According to r²SCAN, a free-standing 1.78 nm thick (110) film of Mo [Im-3m] (8 atomic layers, 300 K, current along [1-1-1]) (remark: not checked against measurements) has a ballistic conductance per width of 29.9 G₀/nm, a ballistic conductance per cross-sectional area of 1.30 ×10¹⁵ S/m², a ratio to the bulk's ballistic conductance per area of 1.08 and a ratio to the bulk's conductivity (at the same constant relaxation time) of 0.913.

At the PBE0-D3(BJ)//ωB97X-D3(BJ) level, dissociative electron attachment to gas-phase TaCl(NH2) forming NH2⁻ and TaCl (remark: not checked against measurements; a ground state's spin is unsure) shows a thermochemical threshold energy at 0 K of 4.11 eV.

According to HSE06-D3//r2SCAN+rVV10, HNMe2 adsorbed on amorphous Si2N2O with 1.7 NH2, 3.4 OH and 3.4 NH per nm² (coverage 0.85 per nm², intact) (remark: not checked against measurements; one small patch, and a learned potential made the glass; the surface is metastable, as it has a lower form) has an adsorption energy (negative if bound) of -0.79 eV.

At the PBEsol on HSE06 geometries level, an interstitial F atom neighboring Au on a lattice site in silicon (Si) (charge 0, spin 1, about Cs symmetry, nucleus: Si with 4 Si at 2.36 Å, 3.72 Å from the atom with the most spin, mean of 2 alike) (remark: the ground state is unsure) shows a net spin on the atom (in its Voronoi cell) of 0.021 electrons.

At the transition-state theory on optB88-vdW//r2SCAN+rVV10 level, bis(2,4-dimethylpentadienyl)ruthenium adsorbed on amorphous SiO2 with 4.1 OH per nm² (1.45 nm² cell, gas at 10 Pa) (remark: not checked against measurements; one patch of a glass that a learned potential made; the slab has a lower form) shows a log10 of the equilibrium fractional coverage by the intact molecule, ignoring reactions (250 °C) of -0.7.

At the r2SCAN-D4//ωB97X-D3(BJ) level, gaseous MoHF3 (name: trifluorohydridomolybdenum) (remark: the singlet is spin-contaminated, so the true gap is probably about twice this) shows an electronic energy of the singlet relative to the triplet of 0.44 eV.

According to ωB97M-V/C-PCM//B3LYP-D4, the H3PO4-assisted reaction of H2O with SiH(SiH3)2-H (Si cluster model) that breaks the Si–H bond in aqueous solution (3 further explicit waters, etchant at 1 mol/L, direct path with no adduct) (remark: this method missed its lab check) has a Gibbs energy barrier at 25 °C (largest rise from the reactants or any minimum reached first) of 142.9 kJ/mol and a log10 of the Eyring rate per bond in s⁻¹ (25 °C, 1 mol/L of etchant) of -12.2.

At the HSE06 level, an Au-for-In substitution in c-indium oxide (in its lowest form at each charge) (remark: its two charges lie on unlike sites or axes; not checked against measurements) shows a transition level above valence band (+2/0) of 1.35 eV, a pressure coefficient of the transition level's height above the valence band (+2/0) of 15 meV/GPa and a pressure coefficient of the transition level's depth below the conduction band (+2/0) of 22 meV/GPa.